{"compound": "RuTi", "space_group": "Pm-3m", "system": "Cl interstitial migration, exposed to HCl and H2 at 1 bar each, extrapolated from infinite dilution, ignoring compound formation", "method": "r²SCAN+rVV10 + harmonic transition-state theory on rescaled r²SCAN geometries and vibrations", "remark": "not checked against measurements", "log₁₀ of the permeability Φ (atoms m⁻¹ s⁻¹) at 100 °C": -81.0, "log₁₀ of the permeability Φ (atoms m⁻¹ s⁻¹) at 400 °C": -37.3, "log₁₀ of the permeability Φ (atoms m⁻¹ s⁻¹) at 800 °C": -16.9}
{"compound": "aluminum (Al)", "space_group": "Fm-3m", "system": "S interstitial migration, exposed to H2S and H2 at 1 bar each, extrapolated from infinite dilution, ignoring compound formation", "method": "PBEsol + harmonic transition-state theory on rescaled r²SCAN geometries and vibrations", "remark": "not checked against measurements; the barrier differs much at the rougher settings that chose the path", "log₁₀ of the permeability Φ (atoms m⁻¹ s⁻¹) at 100 °C": -8.9, "log₁₀ of the permeability Φ (atoms m⁻¹ s⁻¹) at 400 °C": 4.0, "log₁₀ of the permeability Φ (atoms m⁻¹ s⁻¹) at 800 °C": 10.1}
{"compound": "TaN", "space_group": "P-62m", "system": "Ar migration by the interstitial mechanism, on the way Ar takes a site of N and pushes that atom out, in the fastest direction, along [001], under 1 bar of Ar, as if the solution stayed dilute and no compound formed", "method": "r²SCAN + harmonic transition-state theory", "remark": "not checked against measurements; the small cell strains the interstitial, raising its energy; the small cell strains the saddle, raising its energy; one saddle of the network is mostly a move of host atoms, with an assumed prefactor; a lower path may have been missed", "log₁₀ of the permeability Φ (atoms m⁻¹ s⁻¹) at 100 °C": -209.5, "log₁₀ of the permeability Φ (atoms m⁻¹ s⁻¹) at 400 °C": -109.2, "log₁₀ of the permeability Φ (atoms m⁻¹ s⁻¹) at 800 °C": -62.6}
{"compound": "Nb4N3", "space_group": "I4/mmm", "system": "B interstitial migration, B pushing N off its site, fastest direction lying in (001), partial pressures of B2H6 and H2 both 1 bar, treated as dilute with compound formation neglected", "method": "r²SCAN + harmonic transition-state theory", "remark": "not checked against measurements; a lower path may have been missed; beyond the dilute limit, so only a formal value", "log₁₀ of the permeability Φ (atoms m⁻¹ s⁻¹) at 100 °C": -21.0, "log₁₀ of the permeability Φ (atoms m⁻¹ s⁻¹) at 400 °C": 0.8, "log₁₀ of the permeability Φ (atoms m⁻¹ s⁻¹) at 800 °C": 11.0}